near-interface Si vacancy at pseudomorphic Ge on Si(001), Δz = 3.4 Å into Si from interface 1, site with coordination 4 (all Si); HSE (remark: one site in one model; one charge is only metastable; a nearby site is lower; a lower state of another sort isn't counted; the defect moves or rebonds away from this site; this method missed its lab check; includes rebonding); vertical level above valence band of Ge (charge -1 to -2): 0.15 eV; relaxation energy after the vertical transition (charge -1 to -2): 0.27 eV; vertical level above valence band of Ge (charge -2 to -1): -0.23 eV; relaxation energy after the vertical transition (charge -2 to -1): 0.12 eV; mass-weighted displacement ΔQ between the charge states (-1/-2): 3.6 amu^½ Å
V_Ge near the HfO2/Ge(001) interface, 4-fold Ge-coordinated site in Ge, 3.2 Å away from interface 1, where the upper Ge(001) face meets HfO2; HSE (remark: one site in one model; one charge is only metastable; includes a wider rearrangement of the stack; an unsure charge correction; this method missed its lab check; includes rebonding); vertical level above valence band of Ge (charge 0 to +1): -0.28 eV; relaxation energy after the vertical transition (charge 0 to +1): 1.26 eV; mass-weighted displacement ΔQ between the charge states (+1/0): 24.2 amu^½ Å
a Ge vacancy near the interface of Al2O3 on Ge(001), 4.7 Å into the Ge from interface 1, the upper (001) face of Ge against Al2O3, at a site bonded to 4 Ge; HSE (remark: one site in one model; not converged with the cell's size; this method missed its lab check); vertical level above valence band of Ge (charge -2 to -3): 0.63 eV; relaxation energy after the vertical transition (charge -2 to -3): 0.07 eV; vertical level above valence band of Ge (charge -3 to -2): 0.48 eV; relaxation energy after the vertical transition (charge -3 to -2): 0.08 eV; mass-weighted displacement ΔQ between the charge states (-2/-3): 1.7 amu^½ Å